Calculated properties

Calculations on Ba4Cu3Zn (Pmm2) with r²SCAN yield a ⟨q_Bader⟩(Ba) of 0.97 e, a ⟨q_Bader⟩(Cu) of -1.00 e and a ⟨q_Bader⟩(Zn) of -0.89 e. Calculations on BaCu2Se2 (I4/mmm) with r²SCAN yield a G of 22.3 GPa, a modulus of elasticity of 59.8 GPa, a Poisson's ratio (μ) of 0.34, a D_calc of 6.52 g/cm3, a bulk modulus of elasticity of 61.7 GPa and an A_U of 1.1. With r²SCAN, we obtain for FePd4Au (Pmmm) (remark: metallic, and in good metals electrons carry most of the heat) a Pugh's ratio B/G of 4.26, a longitudinal sound velocity v_L of 4.32 km/s, a S-wave velocity V_S of 1.82 km/s, a mean sound speed of 2.06 km/s, a Debye temp. of 249 K and a minimum phonon thermal conductivity of 0.73 W/(m K). Calculations on Th(SO4)(OH)2 (Pnma) with r²SCAN yield an electron density-of-states effective mass of 27 m_e, an effective density of states at the conduction band edge at 300 K of 3.5e+21 cm⁻³, a gap to the next-higher conduction band of 0.00 eV, a m_h* of 4.0 m_e, a density-of-states mass m_d* for holes of 7.6 m_e and an effective density of states in the valence band at 300 K of 5.3e+20 cm⁻³. Calculations on La2PdPt3Ga4 (P-4m2) with r²SCAN yield an interband contribution to ε_2 at 0.5 eV of 78, an interband contribution to ε_2 at 0.75 eV of 55, an interband contribution to ε_2 at 1 eV of 46, an interband contribution to ε_2 at 1.25 eV of 24, an interband contribution to ε_2 at 1.5 eV of 16 and an interband contribution to ε_2 at 2 eV of 12. With HSE06, we obtain for cotunnite-type MnF2 (Pnma) a calculated lowest direct bandgap of 5.45 eV. When MnF2 (rutile, P42/mnm) is measured, the band gap is 9.0 eV. Calculations on Ba2Pt3CuGa4 (P-4m2) with r²SCAN yield a 4s orbital population per Ga atom (occupied states) of 1.4, an occupied Ga 4s band center relative to the Fermi level of -6.33 eV, a 4p orbital population per Ga atom (occupied states) of 2.3 and an occupied Ga 4p band center relative to the Fermi level of -3.08 eV. With r²SCAN, we obtain for CaPtIrO6 (P-31c) an electron effective mass in the ab plane of 5.0 m_e.